Q: What does harmonic transition-state theory on optB88-vdW//rev-vdW-DF2 give for *CH2CH2I → *CH2CHI + *H over Ir(111) (remark: the same calculation in rev-vdW-DF2 missed its lab check on barriers)?
A: The log10 of the forward rate coefficient in s⁻¹ at 200 °C is 1.5, the log10 of the forward rate coefficient in s⁻¹ at 300 °C is 3.6, the log10 of the forward rate coefficient in s⁻¹ at 400 °C is 5.1 and the log10 k_b (s⁻¹ per site, unit coverages) at 300 °C is 3.7.

Task: estimate the harmonic transition-state theory on optB88-vdW//rev-vdW-DF2 result for the reaction SiHI* → SiH* + I* on Si-terminated tetragonal WSi2(112) (remark: the same calculation in rev-vdW-DF2 missed its lab check on barriers; no saddle was found on the path).
Answer: log10 of the forward rate coefficient in s⁻¹ at 200 °C 11.9, log10 of the forward rate coefficient in s⁻¹ at 300 °C 12.2, log10 of the forward rate coefficient in s⁻¹ at 400 °C 12.4 and log10 k_b (s⁻¹ per site, unit coverages) at 300 °C 9.5

Q: What does harmonic transition-state theory on r2SCAN+rVV10//rev-vdW-DF2 give for *AlHCl → *AlH + *Cl over Rh(111) (remark: the same calculation in rev-vdW-DF2 missed its lab check on barriers; a bond is so stretched that an adsorbate may be little more than its pieces; the barrier may be far too high, as the path may not begin at the reactant's lowest pose; the slab's lower magnetic state isn't used)?
A: The log10 of the forward rate coefficient in s⁻¹ at 200 °C is 1.4, the log10 of the forward rate coefficient in s⁻¹ at 300 °C is 3.3 and the log10 of the forward rate coefficient in s⁻¹ at 400 °C is 4.6.

Q: What does harmonic transition-state theory on optB88-vdW//rev-vdW-DF2 give for the reaction Al(acac)(CH3)* → Al(CH3)* + acac* on Co(0001) (acac: acetylacetonate) (remark: the same calculation in rev-vdW-DF2 missed its lab check on barriers)?
A: The log10 of the forward rate coefficient in s⁻¹ at 200 °C is 2.4, the log10 of the forward rate coefficient in s⁻¹ at 300 °C is 4.3, the log10 of the forward rate coefficient in s⁻¹ at 400 °C is 5.7 and the log10 k_b (s⁻¹ per site, unit coverages) at 300 °C is 11.0.

Q: What does harmonic transition-state theory on RPBE//rev-vdW-DF2 give for the decomposition of chemisorbed or physisorbed CH3N(C)CH2CH2NC to surface-bound CH3N(C)CH2CHNC and H on Al/Co-terminated CoAl(110)?
A: The log10 of the forward rate coefficient in s⁻¹ at 200 °C is -1.3, the log10 of the forward rate coefficient in s⁻¹ at 300 °C is 1.3, the log10 of the forward rate coefficient in s⁻¹ at 400 °C is 3.1 and the log10 k_b (s⁻¹ per site, unit coverages) at 300 °C is 2.0.

Q: What does harmonic transition-state theory on r2SCAN+rVV10//rev-vdW-DF2 give for the reaction SiH3I* → SiH2I* + H* on Si-terminated ZrSi2(021) (axes c < a < b) (remark: the same calculation in rev-vdW-DF2 missed its lab check on barriers)?
A: The log10 of the forward rate coefficient in s⁻¹ at 200 °C is 10.9, the log10 of the forward rate coefficient in s⁻¹ at 300 °C is 11.3, the log10 of the forward rate coefficient in s⁻¹ at 400 °C is 11.5, the log10 k_b (s⁻¹ per site, unit coverages) at 300 °C is -1.1 and the log10 of the reaction probability per incident gas molecule at 300 °C is -0.6.

Task: estimate the harmonic transition-state theory on optB88-vdW//rev-vdW-DF2 result for the bond scission of adsorbed CH2CN(CH2)CH2 that gives CH2CNCH2* and CH2* on the Si-terminated (111) surface of NiSi2 (remark: the same calculation in rev-vdW-DF2 missed its lab check on barriers).
Answer: log10 of the forward rate coefficient in s⁻¹ at 200 °C -3.0, log10 of the forward rate coefficient in s⁻¹ at 300 °C -0.1, log10 of the forward rate coefficient in s⁻¹ at 400 °C 1.9 and log10 k_b (s⁻¹ per site, unit coverages) at 300 °C 4.5

Task: estimate the harmonic transition-state theory on rev-vdW-DF2 result for the bond scission of adsorbed COOH that gives CO* and OH* on the Si-terminated (111) surface of CoSi2 (remark: this method missed its lab check on barriers).
Answer: log10 of the forward rate coefficient in s⁻¹ at 200 °C 6.1, log10 of the forward rate coefficient in s⁻¹ at 300 °C 7.4, log10 of the forward rate coefficient in s⁻¹ at 400 °C 8.3 and log10 k_b (s⁻¹ per site, unit coverages) at 300 °C -1.6

Q: What does harmonic transition-state theory on r2SCAN+rVV10//rev-vdW-DF2 give for the reaction Ru(cymene)(tmm)* → Ru(cyclo[C(C(CH3)2)CHCHC(CH3)CHCH])(tmm)* + H* on Ru(0001) (cymene: p-cymene, tmm: trimethylenemethane) (remark: the same calculation in rev-vdW-DF2 missed its lab check on barriers)?
A: The log10 of the forward rate coefficient in s⁻¹ at 200 °C is 11.9, the log10 of the forward rate coefficient in s⁻¹ at 300 °C is 12.0, the log10 of the forward rate coefficient in s⁻¹ at 400 °C is 12.2, the log10 k_b (s⁻¹ per site, unit coverages) at 300 °C is -18.4 and the log10 of the reaction probability per incident gas molecule at 300 °C is 0.0.

Q: What does harmonic transition-state theory on RPBE//rev-vdW-DF2 give for the reaction cyclo[CH2CH2CHCHCH]* → CpH* + H* on Si-terminated MnP-type RhSi(011) (axes b < a < c)?
A: The log10 of the forward rate coefficient in s⁻¹ at 200 °C is 5.1, the log10 of the forward rate coefficient in s⁻¹ at 300 °C is 6.6, the log10 of the forward rate coefficient in s⁻¹ at 400 °C is 7.7 and the log10 k_b (s⁻¹ per site, unit coverages) at 300 °C is 5.8.

Q: What does harmonic transition-state theory on optB88-vdW//rev-vdW-DF2 give for loss of one O atom from adsorbed HCHO to the surface, forming CH2* and O*, on Si-terminated NbSi2(10-12) (remark: the same calculation in rev-vdW-DF2 missed its lab check on barriers; the surface itself rearranges)?
A: The log10 of the forward rate coefficient in s⁻¹ at 200 °C is 4.8, the log10 of the forward rate coefficient in s⁻¹ at 300 °C is 6.3, the log10 of the forward rate coefficient in s⁻¹ at 400 °C is 7.4, the log10 k_b (s⁻¹ per site, unit coverages) at 300 °C is -7.0 and the log10 of the reaction probability per incident gas molecule at 300 °C is 0.0.

Task: estimate the harmonic transition-state theory on optB88-vdW//rev-vdW-DF2 result for the reaction Al(CH3CH(CH2)CH3)(Me-amd)* → Al(Me-amd)* + CH3CH(CH2)CH3* on Al-terminated RuAl(100) (Me-amd: N,N'-dimethylacetamidinate) (remark: the same calculation in rev-vdW-DF2 missed its lab check on barriers; the barrier may be far too high, as the path may not begin at the reactant's lowest pose).
Answer: log10 of the forward rate coefficient in s⁻¹ at 200 °C 0.0, log10 of the forward rate coefficient in s⁻¹ at 300 °C 2.5, log10 of the forward rate coefficient in s⁻¹ at 400 °C 4.2 and log10 k_b (s⁻¹ per site, unit coverages) at 300 °C 4.8

Q: What does harmonic transition-state theory on optB88-vdW//rev-vdW-DF2 give for loss of one Br atom from adsorbed Al(C2H5)3Br to the surface, forming Al(C2H5)3* and Br*, on Al-terminated Al3Ta(110) (remark: the same calculation in rev-vdW-DF2 missed its lab check on barriers; the barrier may be too low, as DFT didn't follow the whole path)?
A: The log10 of the forward rate coefficient in s⁻¹ at 200 °C is 8.7, the log10 of the forward rate coefficient in s⁻¹ at 300 °C is 9.4, the log10 of the forward rate coefficient in s⁻¹ at 400 °C is 10.0 and the log10 k_b (s⁻¹ per site, unit coverages) at 300 °C is 8.4.

Q: What does harmonic transition-state theory on optB88-vdW//rev-vdW-DF2 give for the surface step H2O* + Br* ⟶ HBr* + OH* on tetragonal MoSi2(112) terminated by Si (remark: the same calculation in rev-vdW-DF2 missed its lab check on barriers; a lower minimum lies just before the saddle)?
A: The log10(k_f/s⁻¹) at 200 °C, per site at unit coverages is 10.4, the log10(k_f/s⁻¹) at 300 °C, per site at unit coverages is 10.6 and the log10(k_f/s⁻¹) at 400 °C, per site at unit coverages is 10.7.

Task: estimate the harmonic transition-state theory on optB88-vdW//rev-vdW-DF2 result for the decomposition of chemisorbed or physisorbed Al(C2H5)I2 to surface-bound Al(C2H5)I and I on Al/Sc-terminated Al3Sc(111) (remark: the same calculation in rev-vdW-DF2 missed its lab check on barriers).
Answer: log10 of the forward rate coefficient in s⁻¹ at 200 °C 11.1, log10 of the forward rate coefficient in s⁻¹ at 300 °C 11.4, log10 of the forward rate coefficient in s⁻¹ at 400 °C 11.6, log10 k_b (s⁻¹ per site, unit coverages) at 300 °C 10.7 and log10 of the reaction probability per incident gas molecule at 300 °C 0.0

Q: What does harmonic transition-state theory on optB88-vdW//rev-vdW-DF2 give for C6* (chain) → CCCCC* + C* on Al-terminated Al3Ti(110) (chain-C6: a chain of bare carbon atoms) (remark: the same calculation in rev-vdW-DF2 missed its lab check on barriers; the barrier may be too low, as DFT didn't follow the whole path)?
A: The log10 of the forward rate coefficient in s⁻¹ at 200 °C is 0.0, the log10 of the forward rate coefficient in s⁻¹ at 300 °C is 2.3, the log10 of the forward rate coefficient in s⁻¹ at 400 °C is 3.8 and the log10 k_b (s⁻¹ per site, unit coverages) at 300 °C is 5.0.

Q: What does harmonic transition-state theory on rev-vdW-DF2 give for the decomposition of chemisorbed or physisorbed AlH(CH3)2 to surface-bound Al(CH3)2 and H on Al/Ni-terminated NiAl(110) (remark: this method missed its lab check on barriers)?
A: The log10 of the forward rate coefficient in s⁻¹ at 200 °C is 12.9, the log10 of the forward rate coefficient in s⁻¹ at 300 °C is 13.0, the log10 of the forward rate coefficient in s⁻¹ at 400 °C is 13.1, the log10 k_b (s⁻¹ per site, unit coverages) at 300 °C is 11.6 and the log10 of the reaction probability per incident gas molecule at 300 °C is 0.0.

Task: estimate the harmonic transition-state theory on optB88-vdW//rev-vdW-DF2 result for splitting of chemisorbed SiBr3N(CH3)2 into adsorbed SiBr2N(CH3)2 and a bromine adatom on Si-terminated C54-type TiSi2(111) (remark: the same calculation in rev-vdW-DF2 missed its lab check on barriers).
Answer: log10 of the forward rate coefficient in s⁻¹ at 200 °C 6.7, log10 of the forward rate coefficient in s⁻¹ at 300 °C 7.7, log10 of the forward rate coefficient in s⁻¹ at 400 °C 8.5, log10 k_b (s⁻¹ per site, unit coverages) at 300 °C -0.7 and log10 of the reaction probability per incident gas molecule at 300 °C -3.5

Task: estimate the harmonic transition-state theory on rev-vdW-DF2 result for AlH(N(CH3)3)* → AlH* + N(CH3)3* on the W(110) surface (remark: this method missed its lab check on barriers).
Answer: log10 of the forward rate coefficient in s⁻¹ at 200 °C 2.0, log10 of the forward rate coefficient in s⁻¹ at 300 °C 3.9, log10 of the forward rate coefficient in s⁻¹ at 400 °C 5.3 and log10 k_b (s⁻¹ per site, unit coverages) at 300 °C 7.7

Q: What does harmonic transition-state theory on rev-vdW-DF2 give for breakdown of SiF2CH3 already adsorbed on molybdenum (110) into CH3* and SiF2* (remark: this method missed its lab check on barriers)?
A: The log10 of the forward rate coefficient in s⁻¹ at 200 °C is 6.9, the log10 of the forward rate coefficient in s⁻¹ at 300 °C is 7.8, the log10 of the forward rate coefficient in s⁻¹ at 400 °C is 8.5 and the log10 k_b (s⁻¹ per site, unit coverages) at 300 °C is 6.2.

Q: What does harmonic transition-state theory on r2SCAN+rVV10//rev-vdW-DF2 give for the reaction cyclo[CH2CH2CH2CHCHCH]* → chd* + H* on N/Ti-terminated TiN(100) (chd: 1,3-cyclohexadiene) (remark: the same calculation in rev-vdW-DF2 missed its lab check on barriers)?
A: The log10 of the forward rate coefficient in s⁻¹ at 200 °C is 0.3, the log10 of the forward rate coefficient in s⁻¹ at 300 °C is 2.6, the log10 of the forward rate coefficient in s⁻¹ at 400 °C is 4.3 and the log10 k_b (s⁻¹ per site, unit coverages) at 300 °C is 10.5.

Task: estimate the harmonic transition-state theory on rev-vdW-DF2 result for the reaction CuCl* → Cu* + Cl* on Al-terminated θ-CuAl2(001) precovered with 3.4 CH3CH(CH2)CH3 per nm² (periodic surface cell of 1.46 square nanometres) (remark: this method missed its lab check on clean surfaces' barriers; the surface itself rearranges; the layer rearranges into a higher form than its reference, and a lower one may exist; no saddle, as the path falls straight to the products).
Answer: log10 of the forward rate coefficient in s⁻¹ at 200 °C 10.2, log10 of the forward rate coefficient in s⁻¹ at 300 °C 10.5, log10 of the forward rate coefficient in s⁻¹ at 400 °C 10.7, log10 k_b (s⁻¹ per site, unit coverages) at 300 °C 5.0 and log10 of the reactive uptake coefficient at 300 °C, excluding site blocking by the layer 0.0

Q: What does harmonic transition-state theory on rev-vdW-DF2 give for splitting of SiF3N(CH3)2* into N(CH3)2* + SiF3* on the mixed nickel/silicon-terminated NiSi(111) surface (remark: this method missed its lab check on barriers)?
A: The log10 of the forward rate coefficient in s⁻¹ at 200 °C is 10.3, the log10 of the forward rate coefficient in s⁻¹ at 300 °C is 10.6, the log10 of the forward rate coefficient in s⁻¹ at 400 °C is 10.8, the log10 k_b (s⁻¹ per site, unit coverages) at 300 °C is 1.9 and the log10 of the reaction probability per incident gas molecule at 300 °C is -2.2.

Task: estimate the harmonic transition-state theory on rev-vdW-DF2 result for the RuCl2(CO)2* → RuCl(CO)2* + Cl* step on ruthenium/silicon-terminated CsCl-type RuSi(110) (remark: this method missed its lab check on barriers; the saddle has no imaginary mode on a rigid slab).
Answer: log10 of the forward rate coefficient in s⁻¹ at 200 °C 5.6, log10 of the forward rate coefficient in s⁻¹ at 300 °C 6.9, log10 of the forward rate coefficient in s⁻¹ at 400 °C 7.9 and log10 k_b (s⁻¹ per site, unit coverages) at 300 °C 7.6

Q: What does harmonic transition-state theory on RPBE//rev-vdW-DF2 give for the Langmuir–Hinshelwood reaction PtCl2(CO)2* + SiI3* → PtCl(CO)2* + SiClI3* on the Si termination of PtSi(011) (axis convention b < a < c) (remark: a pose with a barely broken bond is lower; the path may rise further; only an estimate, as no saddle converged)?
A: The log10(k_f/s⁻¹) at 200 °C, per site at unit coverages is 13.0, the log10(k_f/s⁻¹) at 300 °C, per site at unit coverages is 13.1 and the log10(k_f/s⁻¹) at 400 °C, per site at unit coverages is 13.1.

Task: estimate the harmonic transition-state theory on r2SCAN+rVV10//rev-vdW-DF2 result for breakdown of CH3CO already adsorbed on nickel (111) into CH3* and CO* (remark: the same calculation in rev-vdW-DF2 missed its lab check on barriers).
Answer: log10 of the forward rate coefficient in s⁻¹ at 200 °C 3.3, log10 of the forward rate coefficient in s⁻¹ at 300 °C 5.0, log10 of the forward rate coefficient in s⁻¹ at 400 °C 6.3 and log10 k_b (s⁻¹ per site, unit coverages) at 300 °C -2.3

Task: estimate the harmonic transition-state theory on RPBE//rev-vdW-DF2 result for the reaction Al(CH3)* + H* → Al* + CH4* on Al/Rh-terminated RhAl(110).
Answer: log10(k_f/s⁻¹) at 200 °C, per site at unit coverages -8.1, log10(k_f/s⁻¹) at 300 °C, per site at unit coverages -4.5, log10(k_f/s⁻¹) at 400 °C, per site at unit coverages -1.9 and log10 k_b (s⁻¹ per site, unit coverages) at 300 °C 1.0